We ran Stillinger-Weber (force field) on HgZn3S2Se2 (space group Cm) (+1.5% uniaxial strain along [100], other dimensions held) and found that its energy relative to the unstrained cell is 1.799 meV/atom and its uniaxial stress, positive in tension is 1.709 GPa.